1. Pd3CuAg2 (P-3m1): r2SCAN mean Bader atomic volume of palladium 16.0 Å³, mean Bader atomic volume of copper 11.8 Å³, mean Bader atomic volume of silver 15.4 Å³
2. rhombohedral SnAs2Se4 (R-3m): r²SCAN+rVV10 mean Bader atomic volume of tin 21.6 Å³, mean Bader atomic volume of arsenic 18.3 Å³, mean Bader atomic volume of selenium 27.4 Å³
3. tetragonal Ga3Rh4MgY2 (P-4m2): r2SCAN mean Bader atomic volume of yttrium 15.9 Å³, mean Bader atomic volume of magnesium 6.0 Å³, mean Bader atomic volume of rhodium 23.9 Å³, mean Bader atomic volume of gallium 15.7 Å³
4. CaAgCoCl5 (C2/c): r²SCAN+U+rVV10 mean Bader atomic volume of silver 22.9 Å³, mean Bader atomic volume of calcium 13.3 Å³, mean Bader atomic volume of cobalt 12.9 Å³, mean Bader atomic volume of chlorine 31.3 Å³